Calculated properties

With HSE06 hybrid DFT, we obtain for As$_{4}$Ga$_{5}$Sb (I$\bar{4}$m2, no. 119) an E$_{form}$ of -0.40 eV atom⁻¹.